DFT results

Crystal & Symmetry & System & Theory & Remark & Mean outward shift of the defect site's first shell of neighbours [Å] & Largest shift of a host atom [Å] \\
\hline
Al$_{4}$PAsSb$_{2}$ & R3m & neutral aluminum on the antimony site (site 2 of 2), 32-atom cell & r²SCAN & - & -0.065 & 0.116 \\
Nb$_{8}$As$_{3}$P$_{5}$ & Cmm2 & neutral phosphorus on the arsenic site (site 1 of 2), 32-atom cell & r²SCAN & - & -0.044 & 0.047 \\
Ga$_{4}$Al$_{2}$N$_{5}$P & Cm & neutral gallium vacancy (site 3 of 4), 36-atom cell & r²SCAN & - & 0.040 & 0.630 \\
RbK3Na2As2 & P3m1 & neutral Na-on-K antisite (Na_{K}) (next to 4 As, 3 K, 3 Na and 1 Rb), 32-atom supercell & r²SCAN & - & -0.059 & 0.103 \\
W$_{2}$TiMoTe$_{8}$ & Pmm2 & neutral tellurium vacancy (next to 2 Mo and 1 W), 24-atom cell & r²SCAN+rVV10 & - & -0.073 & 0.107 \\
CdZn$_{2}$S$_{2}$Se & P6$_{3}$mc & neutral sulfur vacancy (next to 4 Zn), 48-atom cell & HSE06 & - & -0.065 & 0.654 \\
ScRu$_{6}$P$_{4}$ & P$\bar{6}$m2 & neutral ruthenium vacancy (11-fold site), 33-atom cell & r²SCAN & - & -0.063 & 0.241 \\
KCd$_{2}$F$_{5}$ & Immm & neutral cadmium vacancy, 32-atom cell & r²SCAN & - & 0.217 & 0.439 \\
V$_{6}$WGe & Pm$\bar{3}$ & neutral germanium vacancy, 32-atom cell & r²SCAN & - & 0.022 & 0.036 \\
Ti3V2CN4 & I4mm & neutral Ti vacancy (site 3 of 3), 50-atom cell & r²SCAN & - & 0.043 & 0.137 \\
GaAl$_{4}$P$_{4}$As & R3m & neutral aluminum vacancy (site 3 of 4), 70-atom cell & PBEsol & - & -0.144 & 0.167 \\
ZnGa2SnO6 & P-3m1 & neutral Sn-on-Zn antisite, 40-atom cell & r²SCAN & - & -0.041 & 0.110 \\
Ni$_{9}$ZnSi$_{2}$ & P4/mmm & neutral zinc on the silicon site, 48-atom cell & r²SCAN & - & 0.037 & 0.043 \\
YRu$_{6}$P$_{4}$ & P$\bar{6}$m2 & neutral ruthenium vacancy (11-fold site), 33-atom cell & r²SCAN & - & -0.046 & 0.166 \\
K$_{8}$Na$_{3}$Tl$_{13}$ & R$\bar{3}$m & neutral sodium on the thallium site (next to 4 K, 2 Na and 6 Tl), 24-atom cell & r²SCAN & - & 0.071 & 0.148 \\
Rh$_{2}$Pt & Pnma & neutral rhodium vacancy (site 1 of 2), 24-atom cell & r²SCAN & - & -0.035 & 0.050 \\
Sc$_{2}$ZrS$_{3}$ & P6$_{3}$/mmc & neutral scandium vacancy, 36-atom cell & r²SCAN & - & -0.018 & 0.072 \\
Cs$_{2}$SrCdCl$_{6}$ & Fm$\bar{3}$m & neutral cesium vacancy, 30-atom cell & r²SCAN & - & 0.104 & 0.163 \\
MgCdZn$_{2}$O$_{4}$ & Cmmm & neutral cadmium on the zinc site, 32-atom cell & HSE06 & - & 0.106 & 0.115 \\
Cd$_{3}$Hg$_{3}$S$_{4}$Se$_{2}$ & P3m1 & neutral cadmium vacancy (next to 3 S and 1 Se), 36-atom cell & r²SCAN & - & -0.095 & 0.269 \\
Mg$_{14}$ZnSi & P$\bar{6}$m2 & neutral magnesium vacancy (next to 10 Mg, 1 Si and 1 Zn), 32-atom cell & r²SCAN & - & -0.028 & 0.192 \\
ScAl$_{2}$Si & I$\bar{4}$m2 & neutral scandium vacancy, 36-atom cell & r²SCAN & - & -0.100 & 0.387 \\
SrIrCuO$_{5}$ & C2/c & neutral iridium vacancy, 32-atom cell & r²SCAN & doubtful: the cell, or its vacuum, may be too small for this result & 0.394 & 0.924 \\
Mg$_{2}$RuH$_{6}$ & Fm$\bar{3}$m & neutral magnesium on the ruthenium site, 72-atom cell & PBEsol & - & 0.096 & 0.435 \\
Pt$_{7}$Ni$_{5}$ & P2/m & neutral platinum vacancy (next to 2 Ni and 10 Pt), 24-atom cell & r²SCAN & - & -0.049 & 0.063 \\
IrAu2Zn5 & C2/m & neutral Zn vacancy (next to 4 Ir and 8 Zn), 32-atom cell & r²SCAN & - & -0.101 & 0.313 \\
In$_{8}$As$_{7}$Sb & R3 & neutral arsenic on the indium site (site 2 of 4), 32-atom cell & r²SCAN & - & -0.104 & 0.407 \\
KBa2TlI6 & R3 & neutral Ba vacancy (site 1 of 2), 30-atom cell & r²SCAN & - & 0.248 & 0.492 \\
PdNiIn$_{2}$Bi & P3m1 & neutral bismuth vacancy, 30-atom cell & r²SCAN & - & -0.139 & 0.390 \\
YSc4AlN6 & Pmm2 & neutral N vacancy (site 2 of 6), 48-atom cell & r²SCAN & - & 0.070 & 0.163 \\
Pt4SSe5Te2 & P1 & neutral Pt-on-Se antisite (site 3 of 5), 24-atom cell & r²SCAN+rVV10 & - & -0.056 & 0.191 \\
Fe$_{4}$Pt$_{3}$Pd & P4/mmm & neutral platinum on the iron site, 32-atom cell & r²SCAN & - & 0.021 & 0.050 \\